DFT results

ZnAl2SeS3 [Cm] was studied in PET-OMat-S (machine-learned potential), where its formation enthalpy equals -0.96 eV per atom.